Calculations on ordered Cd0.5Hg0.5Te (P3m1, #156) with Stillinger-Weber (force field) yield a mean atomic volume of 33.8 Å3/atom.
Calculations on TaW2N3 (R32, #155) ((0001) biaxial strain, ε = +3%) with r2SCAN yield a (0001) out-of-plane strain of -1.927 %.